Computed values

| Crystal | Symmetry | Functional | Average volume per atom [Å^3/atom] |
|---|---|---|---|
| NbW3S4Te4 | Pm | rev-vdW-DF2 | 22 |